Simulation summary

Compound & Case & Method & Remark & Binding energy E_b referenced to an isolated O atom, positive for a bound state, with the defect charge unchanged at 0 [eV] & Binding energy E_b referenced to an isolated O atom, positive for a bound state, with the defect charge unchanged at -1 [eV] \\
\hline
a Si dangling bond (backed by two O and one Si) with added O near the interface of SiO2 on Si(001) (model 2) & 0.9 Å into the amorphous SiO2 from interface 1 & HISS & one site in one model; a nearby site is lower; a lower state of another sort isn't counted; the site was built around H, so may be tight; a lower structure may be missing; the passivant also bonds to other atoms; not checked against measurements & 6.75 & 7.13 \\